| Formula | Symmetry | System | Functional | Result | expt. |
|---|---|---|---|---|---|
| In14GaSn | P4/mmm | - | r2SCAN, with independent particles | thin-film extinction coefficient (k) at λ = 193 nm 1.81; film refractive index at 193 nm 0.12 | - |
| TiMo2Si6 | C222 | - | r2SCAN | enthalpy of formation -0.5 eV/atom | - |
| TbHBr2 | P63/mmc | - | PBEsol, with HSE06's band energies | acoustic phonon contribution to electron resistivity (to the nearest 5%) 0.00 %; electron momentum scattering time 6 fs; μn from full matrix elements, maximum over axes 13 cm²/(V s); thermopower magnitude at an electron density of 10¹⁸ cm⁻³ from the same model 630 μV K⁻¹; conduction-band density-of-states mass from the HSE06 band structure 3.89 m0; electron mobility perpendicular to the c axis in a tetragonal, trigonal or hexagonal crystal 7 cm²/(V s) | - |
| Cd5 Rh1 Tb6 | Immm | (101) surface plane | r2SCAN | surface energy γ 1.1 J m-2 | - |
| CuHg2GaTe4 | I-42m | (001) surface | r2SCAN+rVV10 | surface energy γ 0.3 J m-2 | - |
| Ag1 Cs1 Te3 Zr1 | P21/m | - | r2SCAN+rVV10 | κ_lat along the a axis at room temperature from the phonon Boltzmann equation in r2SCAN 0.50 W m⁻¹ K⁻¹; lattice contribution to the thermal conductivity along b at room temperature (Boltzmann transport, r2SCAN meta-GGA) 1.54 W m⁻¹ K⁻¹; phonon thermal conductivity along the c axis at room temperature from r2SCAN Boltzmann transport calculations 0.58 W m⁻¹ K⁻¹; phonon mean free path at 50% cumulative lattice thermal conductivity at room temperature (BTE, r2SCAN) 16.9 nm; direction-averaged phonon thermal conductivity of the isotopically pure crystal at room temperature from the Boltzmann transport equation with r2SCAN 0.93 W m⁻¹ K⁻¹; four-phonon (4ph) share of scattering among the phonons responsible for heat transport at room temperature from the Peierls–Boltzmann equation in r2SCAN 10.7 % | - |
| Cd2 Se1 Te2 Zn1 | P3m1 | temperature: 300 | r2SCAN+rVV10 | phonon thermal conductivity along the c axis at room temperature from r2SCAN Boltzmann transport calculations 3.35 W m⁻¹ K⁻¹ | - |
| Sc4AsS3 | I4/mmm | - | r2SCAN | electrical resistivity of a square nanowire 8 nm wide at room temperature (r2SCAN, with any SOC correction) 34.8 μΩ·cm; Drude relaxation time at room temperature (r2SCAN, with any spin-orbit correction) 6.4 fs; phonon-limited resistivity at 77 K from the Ziman formula (r2SCAN, including any spin-orbit correction) 3.54 μΩ·cm; plasma frequency ωp (r²SCAN, with any spin-orbit correction) 5.44 eV; phonon-limited TCR at room temperature (r2SCAN, including any SOC correction) 0.370 % per K; ρ_max/ρ_min over directions (r2SCAN, SOC-corrected where applicable) 1.03 | - |
| Na2 O2 Zn1 | P21/c | - | r2SCAN | enthalpy of formation -1.5 eV/atom | Na2 O2 Zn1 (phase not stated): formation enthalpy = -188 kcal/mol, or -1.63 eV/atom (298 K) |
| olivine-type NaYGeO4 | - | - | r2SCAN | D_calc 4.27 g/cm3; decomposition energy ΔEd (compound minus competing phases) -39 meV atom⁻¹; atomisation energy per atom 5.61 eV/atom | NaYGeO4 (γ-Ca2SiO4 type, Pna21): density = 4.15 g/cm³ (single crystal, X-ray density, X-ray diffraction) |
| Cd1 Cu2 S3 Si1 Te1 | Cm | - | Boltzmann equation in r2SCAN+rVV10 | off-diagonal share of the phonon thermal conductivity at room temperature (r2SCAN including dispersion interactions) 2.68 %; max-to-min anisotropy ratio of the phonon thermal conductivity at room temperature from r²SCAN BTE calculations 1.21; lowest directional κL at room temperature (r2SCAN, phonon BTE) 3.15 W m⁻¹ K⁻¹; r2SCAN+vdW average phonon linewidth-to-frequency ratio at room temperature 3.5 %; directionally averaged lattice thermal conductivity κL at room temperature from the r2SCAN phonon BTE 3.45 W m⁻¹ K⁻¹ | - |
| La1 Mn1 Si2 | Cmcm | - | time-dependent r2SCAN | main peak position of the TDDFT energy-loss function 15.7 eV | - |